Calculated properties

SiOH on tetragonal WSi2(112) with Si termination by RPBE//rev-vdW-DF2 (remark: the same calculation in rev-vdW-DF2 missed its lab check) => formation energy (against H2O(g), SiH4(g) and H2(g)) -0.46 eV
gaseous PH2, name: phosphorus dihydride by binary-encounter-Bethe (BEB) theory on Hartree-Fock orbitals with an ωB97M-V threshold (remark: not checked against measurements) => total electron-impact ionization cross section at 10 eV 0.0336 Å², total electron-impact ionization cross section at 12 eV 0.345 Å², total electron-impact ionization cross section at 15 eV 1.11 Å², total electron-impact ionization cross section at 20 eV 2.32 Å², total electron-impact ionization cross section at 30 eV 3.77 Å², total electron-impact ionization cross section at 50 eV 4.62 Å²
the gas-phase dissociation YCl3(AsH3)⁺ → YCl3⁺ + AsH3 by ωB97M-V//ωB97X-D3(BJ) (remark: not checked against measurements) => dissociation energy at 0 K 1.67 eV
Ti2PbC MAX phase, monocrystalline with (10-10) top facet, current flow along [-12-10], zero surface specularity by r2SCAN + a Boltzmann size-effect model (remark: not checked against measurements; its bulk resistivity comes from a calculation that missed its lab check) => thin-film resistivity at 295 K (5 nm thick) 25.0 μΩ cm, thin-film resistivity at 295 K (10 nm thick) 19.8 μΩ cm, thin-film resistivity at 295 K (20 nm thick) 17.1 μΩ cm
amorphous Si46N32C26H28 (SiCN:H, [H] = 21 at.%), reaction Si-C + HF → Si-F + H-C of one molecule with one Si-C bond, at a representative 1.88 Å Si–C bond, with the attacked Si coordinated by 4 C, and the leaving C by 1 H and 3 Si at 92°, 113° and 137° to that bond by r2SCAN on r2SCAN+rVV10 geometries (remark: barely checked against measurements; the glass is a bond-switching model; this glass's gap and easiest reactions may be those of defects; probably about 0.2 eV too low, to judge by coupled cluster on molecules; the highest of 2 saddles) => transition-state energy (relative to the free gas and the empty glass) 1.01 eV, activation barrier (from the molecule's lowest state beside the bond) 0.97 eV
antipolar Pbca phase of HfO2 with 6.25% Ce substitution on the cation sublattice, epitaxially strained to the (111) plane of the polar phase at +1% biaxial strain, in its own lowest-energy orientation, single Hf30Ce2O64 SQS by LDA (remark: not checked against measurements) => shortest edge of the pseudocubic cell 5.014 Å, middle edge of the pseudocubic cell 5.044 Å, longest edge of the pseudocubic cell 5.213 Å
zinc-blende carborundum, interstitial B (B(i)), net charge +1 per defect, number density 1 x 10^20/cm^3, scattering by free charge carriers excluded by r2SCAN + T-matrix and Boltzmann transport (remark: this method missed its lab check on dopants that give free carriers; the defect's scattering is probably a little low; may not be converged in the phonon mesh) => lattice thermal conductivity at 200 K 496 W/(m K), lattice thermal conductivity at 400 K 224 W/(m K), lattice thermal conductivity at 600 K 150 W/(m K)
(101)-oriented α-cristobalite SiO2 with a single-silanol surface concentration of 4.9 × 10¹⁴ cm⁻², Hf atom (in Cl3H2HfO3Ti; bonded to 3 O, and to 2 O of the surface) of the adsorbed product of the step Hf-O-H* + TiCl4 → Hf-O-TiCl3* + HCl (earlier: HfCl4 binds at O-H and loses Cl as HCl, then H2O replaces the grafted group's Cl with OH, releasing HCl (three times)), areal coverage of 0.61 per square nanometer by r2SCAN on r2SCAN+rVV10 geometries (remark: the product may have lower forms) => Bader charge of Hf (ground state) 2.62 e, Bader charge of Hf (with the core hole, counting its charge) 2.79 e, adsorbate's gain of Bader electrons with the core hole (which overstates the charge transfer) 0.32